non-crystalline In-Zn oxide of metal composition In:Zn = 5:1, Zn atom (bonded to 4 O; 3.86 Å from the defect) at an O vacancy holding one H (charge +1; as H on metal; the missing O was bonded to 4 In; nearest metals In at 2.0 Å, In at 2.2 Å, In at 2.8 Å, In at 3.0 Å and In at 3.6 Å) / r2SCAN (remark: not checked against measurements; a learned potential made the glass; without the cell's charged background, about 0.2 eV higher per unit of positive charge; with the core hole its sign may differ) / initial-state Zn 1s binding-energy shift (relative to its element's mean in the defect-free film) 0.06 eV / initial-state Zn 1s binding-energy shift (relative to the same atom without the defect) 0.04 eV
CH3C(C)NC(ads) → CH3CC(ads) + CN(ads) on Ni(111) / r2SCAN+rVV10//rev-vdW-DF2 (remark: the same calculation in rev-vdW-DF2 missed its lab check) / activation barrier from the adsorbed reactant 0.89 eV
aqueous oxidation of the Si-Si bond of SiH(GeH3)(SiH3)-SiH3 (a cluster model of SiGe) by HO2⁻, 3 additional explicit water molecules, 1 M etchant, stepwise oxidation / ωB97M-V/SMD//B3LYP-D4 (remark: this method missed its lab check) / Gibbs energy of the reactant complex relative to the separated reactants (25 °C) 26.1 kJ/mol / Gibbs energy of the intermediate relative to the separated reactants (with the bond whole, 25 °C) 15.2 kJ/mol / Gibbs energy of the second transition state relative to the separated reactants (Si-O forms, Si-Si breaks and O-O breaks, 25 °C) 48.1 kJ/mol / Gibbs energy of the product complex relative to the separated reactants (25 °C) -481.5 kJ/mol
monoclinic HfO2 (P21/c), interstitial Cr / r2SCAN (remark: a lower state may be missing) / local moment on the Cr atom (charge 0, in its PAW sphere) 1.93 μB / local moment on the Cr atom (charge -2, in its PAW sphere) 1.78 μB
Laves phase Bi2K, r2SCAN-relaxed structure / PBEsol + Boltzmann transport with a constant mean free path (remark: not checked against measurements; without dispersion, so weakly bound layers or chains may lie too far apart) / transverse orbital magnetoresistance Δρ/ρ (averaged over three axes, with field times mean free path at 100 T nm) 3.3 % / transverse orbital magnetoresistance Δρ/ρ (averaged over three axes, with field times mean free path at 1000 T nm) 80 % / longitudinal orbital magnetoresistance Δρ/ρ (averaged over three axes, with field times mean free path at 100 T nm) 2.2 % / longitudinal orbital magnetoresistance Δρ/ρ (averaged over three axes, with field times mean free path at 1000 T nm) 45 %
AlN(0001) with 75% NH2 and 25% NH3 on the top-layer Al sites, Al atom (bonded to O and 2 C, and to N of the surface) of intact adsorbed AlMe2(OiPr), surface concentration Γ = 1.00 nm⁻² / HSE06 ΔSCF on r2SCAN+rVV10 geometries (remark: its lab check passed, but had no case like this; the slab has an unscreened polarization field; the slab's own field lowers the top's lines by roughly 0.55 eV against the substrate's) / core-level Al 2p3/2 binding-energy shift (relative to the substrate's own line) -0.70 eV
SiCl4 adsorbed on bare hexagonal La2O3(0001), coverage 0.83 per nm², reacted: split into SiCl3 (on La and O) and Cl (on La), 1 Si-Cl bond opened / ωB97M-V//r2SCAN+rVV10 (remark: not checked against measurements; other products may be lower) / reactive adsorption energy from the gas (negative if exothermic) -2.86 eV
SrCu2Ga (R-3m) / r2SCAN+SOC (remark: not checked against measurements) / ballistic conductance per area (across the (0001) plane) 0.234 ×10¹⁵ S/m² / ballistic conductance per area (across the (10-10) plane) 0.739 ×10¹⁵ S/m² / ballistic conductance per area (across the (11-20) plane) 0.725 ×10¹⁵ S/m² / ballistic conductance per area (across the (10-11) plane) 0.722 ×10¹⁵ S/m² / ballistic conductance per area (mean over all planes) 0.609 ×10¹⁵ S/m²
Cl substituting for Al at the metastable form of the coincidence interface of Al-terminated θ-CuAl2(001) with Ta-terminated WC-type TaN(0001), one solute atom per 1.08 nm², matched at 3:15 surface cells, rotated by 15°, TaN strained by 0.1% and -3.7% / PBEsol (remark: the same calculation in r2SCAN missed its lab check; an idealized interface, with no sites tried inside the TaN; the clean interface may be only metastable; the fracture surfaces are metastable; the conductor would break within itself first) / Rice-Wang change in the work of separation per solute atom (negative if embrittling) (solute on the TaN fracture surface) -4.13 eV
quartz (silicon dioxide) (#154), C_Si–V_O pair, charge +1, spin 1/2, about C1 symmetry, nucleus: O with 1 C at 1.27 Å and 1 Si at 1.70 Å, 3.95 Å from the atom with the most spin / DD-PBE0 on HSE06 geometries (remark: this charge is never the stable one) / isotropic ¹⁷O hyperfine coupling a -3.64 MHz / axial ¹⁷O hyperfine coupling b (A∥ = a + 2b) -0.84 MHz / quadrupole coupling eQVzz/h of ¹⁷O -9.94 MHz / net spin on the atom (in its Voronoi cell) 0.015 electrons
gas-phase reaction Ru(CO)4(PH3) → Ru(CO)4 + PH3 / ωB97M(2)//PBE0-D3(BJ) (remark: this method missed its lab check) / bond dissociation enthalpy at 298 K 131.4 kJ/mol
Re-for-W substitution in a freestanding 2H-phase WSe2 monolayer / dielectric-dependent range-separated hybrid r2SCAN (remark: such values missed their lab check) / transition level above valence band (+1/0) 1.46 eV / transition level below conduction band (+1/0) 1.11 eV / transition level relative to the vacuum level (+1/0) -4.30 eV / transition level above valence band (0/-1) 2.24 eV / transition level below conduction band (0/-1) 0.34 eV / transition level relative to the vacuum level (0/-1) -3.53 eV
aqueous cleavage of the Hf-O bond of Hf(OH)3-OAl(OH)2(H2O) (a cluster model of doped or mixed HfO2) by HF with H3O⁺, 3 additional explicit water molecules, 1 M preassociated etchant, incoming ligand binds to the metal first / PBE0-D3(BJ)/SMD//B3LYP-D4 (remark: this method missed its lab check; the metal has fewer neighbors than in many solids, so may react far more easily than its film; the metal may hold too few waters; ωB97M-V's barriers on metals are below measured ones; forms with a further bridge, which can be much lower, were left out) / Gibbs energy barrier at 25 °C (largest rise from the reactants or any minimum reached first) 44.5 kJ/mol / log10 of the Eyring rate per bond in s⁻¹ (25 °C, 1 mol/L of preassociated etchant) 5.0
4H-carborundum (#186), Co_Si defect, hexagonal Si site, spin moment 1 μB in charge state 0 and 2 μB in charge state -1, metastable in charge state -1 / DD-r2SCAN (remark: such values missed their lab check) / relaxation energy (charge 0, from the geometry of charge -1) 0.32 eV / Huang Rhys factor (charge 0, from the geometry of charge -1) 4.8 / effective phonon energy (charge 0, along the 0/-1 configuration coordinate) 57 meV / relaxation energy (charge -1, from the geometry of charge 0) 0.36 eV / Huang Rhys factor (charge -1, from the geometry of charge 0) 5.1 / effective phonon energy (charge -1, along the 0/-1 configuration coordinate) 62 meV
bare (110) face of molybdenum, reaction HfI4 → HfI3* + I*, supercell area of 1.12 nm² / RPBE//r2SCAN+rVV10 (remark: not checked against measurements; the path is probably at a poor site) / reaction energy (from the separated reactants to the adsorbed products, with the surface annealed) -2.81 eV
Σ3 (111)[1-10] symmetric tilt grain boundary in bcc W, uniaxial tensile strain along the GB normal, no Poisson contraction, 0 K, 30-site bicrystal, narrowest width 4.5 Å, GB separation 14 Å, cutoff energy 450 eV / PBEsol (remark: not checked against measurements; usually a few % past an instability) / ideal tensile strength (the highest normal stress) 47.1 GPa
gas-phase electron-impact dissociative ionization e + SnH3(CF3) → SnH3⁺ + CF3 + 2e / r2SCAN-D4//ωB97X-D3(BJ) (remark: not checked against measurements) / thermochemical threshold energy at 0 K 10.34 eV
thermal ALD of IrAl on Al/Ir-terminated IrAl(110) from Ir(CH2CHCH2)(CO)3, then Al(CH3)3, then H2, doses: 10 Pa for 2 s then 100 Pa for 10 s then 100 Pa for 10 s, with 5 s purges / a mean-field microkinetic model on rev-vdW-DF2 (worse than guessing on published processes) (remark: this model missed its lab check; growth from the precursor alone may be false; the model has no sink for the precursor's carbon, so any that stays limits growth; the cycles deposit an excess of the co-reactant's metal, off the film's composition; the amount may depend on the film's assumed reach; the co-reactant alone keeps depositing its own metal) / net Al growth per cycle (400 °C) 130 atoms/nm² / net Ir growth per cycle (400 °C) 25 atoms/nm²
rock salt Al0.75Sc0.25N with Be on 12.5% of the cation sites and compensating vacancies on 4.17% of the N sites, stress-free, one quasi-random Al30Sc12Be6N46 cell / LDA (remark: the same calculation in r2SCAN+rVV10 missed its lab check) / energy relative to the wurtzite phase 35.8 meV per formula unit
NH2_ad on N-term. ε-TaN(10-11) / rev-vdW-DF2 / net Bader charge on the adsorbate -0.55 e / work function change on adsorption (one adsorbate per 1.12 nm²) -0.27 eV / highest harmonic wavenumber of the adsorbate 3444 cm-1
wurtzite AlN with Zn on 8.33% of the cation sites and Sn on 8.33% of the cation sites, stress-free, one quasi-random Al40Zn4Sn4N48 cell / r2SCAN+rVV10 / volume per cation site 21.67 Å³ / c/a ratio 1.604 / mean internal parameter u 0.3816
Sc_Al + O_N complex at the (21-30)-plane 180° domain wall in wurtzite AlN, IDB*-type boundary kinked every 2½ cells, advancing by displacement of its kinks, defect in the +1 charge state occupying (0.333, 0.667, 0) and (-0.333, 0.333, 0) of the non-polar parent structure's cell, 82 Å² of wall per defect / HSE06 on r2SCAN+rVV10 geometries (remark: not checked against measurements) / barrier for the same area of wall without the defect 1.011 eV
amorphous InGaZnO4 of low density (4.75 g/cm³), O atom (neighbours Zn at 1.88 Å (which has 3 O), Zn at 1.92 Å (4 O), In at 2.08 Å (6 O); 2.48 Å from the defect) with the most spin in its sphere at interstitial H (charge 0; as H on metal; nearest metals Zn at 1.6 Å, In at 2.1 Å, Zn at 3.2 Å, In at 3.5 Å and Ga at 3.6 Å) / LAK on r2SCAN geometries (remark: a learned potential made the glass; the structure isn't a minimum in HSE06; this form is never the stable one in HSE06) / net s spin on the atom (in its PAW sphere) 0.005 electrons / net p spin on the atom (in its PAW sphere) 0.172 electrons
gas-phase dissociative ionization e⁻ + WCl5(NHMe2) → WCl5 + HNMe2⁺ + 2 e⁻ / ωB97M-V//ωB97X-D3(BJ) (remark: not checked against measurements) / thermochemical threshold energy at 0 K 9.56 eV